Simulation summary

Eu2Y2Se5 in Pbam
functional: r2SCAN
remark: the magnetic order is undecided
magnetic moment: 1.6 μB per atom

Zr6AlGe in P-1
functional: r2SCAN
magnetic moment: 0.0 μB per atom

Lu2NiCrO6 in P21/c
functional: r²SCAN+U
magnetic moment: 0.0 μB per atom

Ga(CO3)F in P-1
functional: r²SCAN+rVV10
magnetic moment: 0.0 μB per atom

LiMgZnAlTe4 in I-4
functional: r²SCAN+rVV10
magnetic moment: 0.0 μB per atom

IrGe in P63/mmc
functional: r2SCAN
magnetic moment: 0.0 μB per atom

Y2RuO5 in P63/mmc
functional: r2SCAN
magnetic moment: 0.0 μB per atom

CaY2OTe3 in Imm2
functional: r²SCAN+rVV10
magnetic moment: 0.0 μB per atom